DFT results

Within r2SCAN+rVV10, the etch step *WOF + *F → WOF2(g) (the W is an adatom, and takes F from the terrace) on F-covered W(110) (0.9 F atoms per nm² on the terrace) (periodic surface cell, 1.13 nm² in area) is found to have a Bader charge of the reacting W atom at the transition state of 1.25 e and a Bader charge of the reacting F atom at the transition state of -0.69 e.